With DFT-r2SCAN, we obtain for tetragonal As₂HLi₂Mn₂ (space group I4/mmm) an atomic volume of 14.6 Å³/atom.